formula	case	method	remark	relative phase energy E − E(perovskite) [meV per formula unit]
CdSnO3 in its defect-pyrochlore form	stress-free	HSE06 on r2SCAN+rVV10 geometries	not checked against measurements; the defect-pyrochlore cell's phonons weren't tested	1139.1
ilmenite-type BaTiO3	stress-free	r2SCAN+rVV10	not checked against measurements; the ilmenite-type cell's phonons weren't tested	777.3
ilmenite-type SrTiO3	stress-free	HSE06 on r2SCAN+rVV10 geometries	not checked against measurements; the ilmenite-type cell's phonons weren't tested	553.9
BiAlO3 in its defect-pyrochlore form	stress-free	LDA	not checked against measurements; the defect-pyrochlore cell's phonons weren't tested	647.7